First-principles data

## wurtzite GaN in P63mc, Ca on Ga's site next to Fe on Ga's site, charge 0, spin 2, about Cs symmetry, nucleus: Ga with 4 N at 1.94 to 1.98 Å, 3.17 Å from the atom with the most spin
HSE06 results
remark: the isotropic part lacks core polarization
smallest-magnitude principal value of the ⁶⁹Ga hyperfine tensor: 7.92 MHz
gallium-69 hyperfine parameter along the principal axis of second-strongest coupling: 8.68 MHz
largest-magnitude principal value of the ⁶⁹Ga hyperfine tensor: 11.9 MHz

## zinc-blende GaAs in F-43m, C on As's site next to Ga on As's site, charge 0, spin 1/2, about Cs symmetry, nucleus: Ga with 4 As at 2.45 to 2.46 Å, 6.17 Å from the atom with the most spin, mean of 2 alike
HSE06 results
remark: probably depends on the cell's size; the isotropic part lacks core polarization
smallest-magnitude principal value of the ⁶⁹Ga hyperfine tensor: 7.61 MHz
gallium-69 hyperfine parameter along the principal axis of second-strongest coupling: 8.36 MHz
largest-magnitude principal value of the ⁶⁹Ga hyperfine tensor: 26.5 MHz